DFT results

crystal & system & functional & remark & result \\
\hline
clean Ge(100)-p(2×2) surface with asymmetric dimers & C atom (bonded to 3 H and N; one of 2 alike) of intact adsorbed HNMe2, adsorbed at a surface density of 0.78 × 10¹⁴ per cm² & r2SCAN on r2SCAN+rVV10 geometries & - & Bader charge of C (ground state) 0.24 e; Bader charge of C (with the core hole, counting its charge) -0.79 e; adsorbate's gain of Bader electrons with the core hole (which overstates the charge transfer) 0.21 \\
the gas-phase protolysis MoH2(EtCp)2 + HCOOH → MoH2(EtCp)(HCOO) + EtCpH & EtCpH: 1-ethylcyclopentadiene & transition-state theory with Eckart tunneling on ωB97M-V//ωB97X-D3(BJ) & this method missed its lab check on rates & log10 of the reaction probability per collision (100 °C, high-pressure limit) -25.6; log10 of the reaction probability per collision (200 °C, high-pressure limit) -21.5; log10 of the reaction probability per collision (300 °C, high-pressure limit) -18.8; log10 of the reaction probability per collision (400 °C, high-pressure limit) -16.8 \\
amorphous In-Zn mixed oxide with a molar In-to-Zn ratio of 2:1 & In atom (neighbours O at 2.05, 2.07, 2.09, 2.18 and 2.24 Å; nearest metal Zn at 2.90 Å; 2.28 Å from the defect) at an O vacancy (charge +2; the missing O was bonded to 4 In; nearest metals In at 2.1 Å, In at 2.3 Å, In at 2.5 Å, In at 2.6 Å and In at 3.3 Å) & r²SCAN & such values missed their lab check, which had only other elements; a learned potential made the glass & quadrupole coupling C_Q of ¹¹⁵In -221 MHz; field-gradient asymmetry η 0.14 \\
w-Al0.67Sc0.33N(0001) capacitor (W(110) electrodes, shorted, V = 0) & 8 cation planes thick, ordered alloy with zigzag chains of the rarer cation, bcc W strained to fit the film, abrupt single-domain model, with 1/3 N removed for each outermost cation at its top interface, polarized toward the top interface, at the interface that the polarization points toward & r2SCAN+rVV10 & not checked against measurements & areal density of contacts from the film's Al to the electrode's W 21.7 per nm²; shortest length of contacts from the film's Al to the electrode's W 2.63 Å; mean length of contacts from the film's Al to the electrode's W 2.94 Å; areal density of contacts from the film's Sc to the electrode's W 18.1 per nm²; shortest length of contacts from the film's Sc to the electrode's W 2.66 Å; mean length of contacts from the film's Sc to the electrode's W 3.46 Å \\
2H-aluminium nitride & germanium-beryllium pair (Ge_Al–Be_Al), charge +1, C1 symmetry, local vibrational mode: the only one, in a phonon gap & r²SCAN & - & share of the mode's kinetic energy (on the defect's Be) 0.27; share of the mode's kinetic energy (on an N 1.77 Å from the defect's Be) 0.25; share of the mode's kinetic energy (on an N 1.71 Å from the defect's Be) 0.03; angle of the motion from the c axis (for the defect's Be) 81 degrees \\
the first transition state in the aqueous cleavage of the Zr-O bond of Zr(OH)3-OZr(OH)3 (a cluster model of ZrO2) by HF2⁻ & 2 further explicit waters, etchant at 1 mol/L, a path on which the metal first binds the new group; at this point: Zr-F forms & ωB97M-V/SMD//B3LYP-D4 & - & Zr-O Wiberg bond order (bond to the leaving group) 0.94; intrinsic atomic orbital charge on the central Zr 1.81 e; intrinsic atomic orbital charge on the leaving O -0.82 e; Zr-F Wiberg bond order (forming bond) 0.05 \\
amorphous Ga-Zn oxide (Ga:Zn = 5:1) & metal with a share of the trapped electrons at an O vacancy (charge 0) & LAK ΔSCF on r2SCAN geometries & not checked against measurements; a learned potential made the glass; some sites include a lasting rearrangement of the glass & core-level Ga 2p binding-energy shift (relative to its element's mean in the defect-free film, mean over 60 sites where that is Ga) -0.40 eV; core-level Ga 2p binding-energy shift (relative to its element's mean in the defect-free film, lowest of 60 sites where that is Ga) -1.02 eV; core-level Ga 2p binding-energy shift (relative to its element's mean in the defect-free film, highest of 60 sites where that is Ga) 0.30 eV; scatter (1σ) of the core-level Ga 2p binding-energy shift (over 60 sites where that is Ga) 0.28 eV; core-level Ga 2p binding-energy shift (relative to its element's mean in the defect-free film, mean over the 50 sites where it's bonded to 3 O) -0.41 eV; core-level Ga 2p binding-energy shift (relative to its element's mean in the defect-free film, mean over the 10 sites where it's bonded to 4 O) -0.33 eV \\
reaction MoH2(cyclo[CCHCHCHCH])(Cp)* → MoH2(Cp)* + cyclo[CCHCHCHCH]* on Si-terminated Mo5Si3(110) & - & rev-vdW-DF2 & this method puts whole depositions too far uphill & reaction energy (each species adsorbed separately) -0.87 eV \\